compound  space group  case  method  remark  result
bare (10-10) surface of GaN  -  ordered monolayer of the alcohol C18H38O (R-OH → RO* + H*, R = octadecyl, H* on a surface anion), packing density 2.43 molecules/nm², 2 per supercell  rev-vdW-DF2  not checked against measurements  reaction energy per molecule relative to the uncoated surface and gas-phase molecules (negative = favorable) -3.75 eV; areal reaction energy ΔE/A (uncoated surface and gas as reference, ΔE < 0 favorable) -9.1 eV/nm²
Cr segregated at the Σ5 (310)[001] symmetric tilt grain boundary in fcc Rh  -  1 solute atom per 0.91 nm²  RPBE  the same calculation in r2SCAN missed its lab check  ΔE_seg for the most stable segregation site, bulk Rh substitutional reference (negative = attractive) -0.10 eV
B diffusion along the (20-21)[1-210] symmetric tilt grain boundary in hcp Ru  -  -  GGA-PBEsol  the same calculation in r2SCAN missed its lab check  Arrhenius activation energy for diffusion along [1-210], including any point-defect formation term 1.01 eV; Arrhenius activation energy for diffusion along [10-1-4], including any point-defect formation term 3.49 eV; activation energy in the easiest direction minus the bulk value -0.79 eV; effective boundary activation energy with segregation, Q_gb + E_seg, minus the bulk activation energy (lowest-Q direction) -2.44 eV
NiAl  Pm-3m, #221  Mg randomly substituted for Al, c = 6.1/100 per lattice site, or 12% relative to Al sites only  LDA on PBEsol geometries  -  g(E_F), electronic density of states per atom at the Fermi level 0.43 states/(eV atom)